According to r2SCAN+rVV10, a rutile-type SnO₂(110) slab with 7.0 HCl per nm² adsorbed on its originally bare surface (1.29 nm² surface cell) (remark: a rebuilt layer, which a real surface needn't reach; from a provisional projection; sensitive to the slab's thickness) has a pre-modification mean ICOHP of the back bonds to Sn that survive, at surface O that becomes bonded to 1 added H of -6.07 eV and a mean ICOHP of the intact O–Sn back bonds after modification, for surface O bonded to 1 added H of -4.44 eV.